Formula, Space group, System, Theory, Remark, Result
orthorhombic LaInO3, Pnma, "P substituting for O (4-fold site), 4.17% P", DFT (PBE), -, cell spin magnetic moment 0.998 μ_B; highest spin moment of any atom 0.310 μ_B
CdCl2 (cadmium chloride), -, "Sb-on-Cd substitution in a sheet, x_Sb = 25%", LAK, -, cell spin magnetic moment 1 μ_B; highest spin moment of any atom 0.375 μ_B
RuSbAs, No. 31, "Mn-on-Ru substitution, -1% biaxial strain in the (010) plane (indexed on the ordered cell), 25% Mn doping", mBJ, "doubtful: the moment doesn't fit the electron count, so bands are partly filled on this k-mesh", cell spin magnetic moment 2.833 μ_B; highest spin moment of any atom 2.697 μ_B
MoWS2Se2, No. 156, "neutral S vacancy defect (site 2 of 4), 36 atoms per supercell", DFT (PBE), -, cell spin magnetic moment 0.000 μ_B; highest spin moment of any atom 0.000 μ_B
gallium aluminum nitride (Ga2AlN3), No. 44, "Ti-on-Ga substitution, substituted fraction x = 1/10", DFT (PBEsol), "doubtful: the moment doesn't fit the electron count, so bands are partly filled on this k-mesh", cell spin magnetic moment 0.631 μ_B; highest spin moment of any atom 0.344 μ_B
GaIn3Te2Se2, No. 156, "P-on-Se substitution (next to 3 Ga), substituted fraction x = 1/8", HSE03, doubtful, cell spin magnetic moment 0.500 μ_B; highest spin moment of any atom 0.094 μ_B
TiSiO4 (titanium orthosilicate), No. 216, "Sb-on-Ti substitution, substituted fraction x = 1/4", DFT (PBE), -, cell spin magnetic moment 1 μ_B; highest spin moment of any atom 0.497 μ_B
indium gallium aluminum oxide (InGa2AlO6), No. 146, "Pb-on-In substitution, substituted fraction x = 1/4", DFT (PBE), -, cell spin magnetic moment 0.926 μ_B; highest spin moment of any atom 0.225 μ_B
YAlO3 (yttrium orthoaluminate), No. 155, "Ge-on-Al substitution, substituted fraction x = 1/8", r2SCAN meta-GGA, -, cell spin magnetic moment 1 μ_B; highest spin moment of any atom 0.187 μ_B
ordered Sn0.25Si0.75C, No. 215, "neutral Sn vacancy defect, 64 atoms per supercell", DFT (PBEsol), -, cell spin magnetic moment 2 μ_B; highest spin moment of any atom 0.222 μ_B
SnGe2SiO8, No. 35, "Bi-on-Ge substitution (site 1 of 2), substituted fraction x = 1/4", HSE06+D3(BJ), doubtful, cell spin magnetic moment 0.000 μ_B; highest spin moment of any atom 0.000 μ_B
ordered Mg0.5Zn0.5Se, No. 156, "Br-on-Se substitution (next to 1 Mg and 3 Zn), (0001)-oriented, in-plane biaxial strain of -0.8%, 1 of 18 sites doped", HSE06 hybrid DFT, doubtful, cell spin magnetic moment 1 μ_B
sodium cadmium phosphide (NaCdP), No. 186, "neutral P self-interstitial, 24 atoms per supercell", PBEsol+D3(BJ), "doubtful: the moment doesn't fit the electron count, so bands are partly filled on this k-mesh", cell spin magnetic moment 0.734 μ_B; highest spin moment of any atom 0.221 μ_B
rock-salt CaSe, Fm-3m, "Bi substituting for Ca, 1 in 16", DFT (PBEsol), doubtful, cell spin magnetic moment 0.148 μ_B; highest spin moment of any atom 0.002 μ_B
ZrSe2 (zirconium diselenide), -, "P-on-Se substitution in a sheet, x_P = 7.14%", DFT (PBEsol), doubtful, cell spin magnetic moment 0.315 μ_B; highest spin moment of any atom 0.018 μ_B
Cu2CdSnTe4, I-42m, "Pd substituting for Cu, 1 in 8", PBEsol0, doubtful, cell spin magnetic moment 3 μ_B